First-principles data

Crystal; Case; Method; Remark; Solute segregation energy, referenced to a substitutional site in bulk Mo (negative values favour segregation) [eV]
Nb at the bcc Mo Σ13 (510)[001] symmetric tilt boundary; substituted for Mo where the boundary is most open, one solute atom per 0.76 nm² of grain boundary; DFT-r2SCAN; this method missed its lab check; -0.44